DFT results

At the r2SCAN with HSE06 band edges level, Nb on Sn's site in AlSnSbO6 (space group P-31c) (in the growth that favours it most) (remark: further charges may be stable) shows a formation energy with Fermi level in mid gap of -0.64 eV.
At the r2SCAN with HSE06 band edges level, a native calcium interstitial in Ca2Ti3O8 (space group C2/m) (under the most favorable growth conditions for the defect) (remark: further charges may be stable) shows a formation energy with Fermi level in mid gap of -0.64 eV.
According to r2SCAN with HSE06 band edges, an antimony substitutional on germanium in orthorhombic calcium metagermanate perovskite (under the most favorable growth conditions for the defect) (remark: further charges may be stable) has a formation energy with Fermi level in mid gap of -0.56 eV.
At the r2SCAN+rVV10 with HSE06 band edges level, a gadolinium substitutional on palladium in PdGeSeS2 (space group C2/m) (under the most favorable growth conditions for the defect) shows a formation energy with Fermi level in mid gap of 1.55 eV.